Computed values

| Crystal | Space group | System | Theory | Magnetic moment [μB/atom] |
|---|---|---|---|---|
| NiRhPdGa | F-43m | +2% biaxial strain in the (001) plane | WC | 0.20 |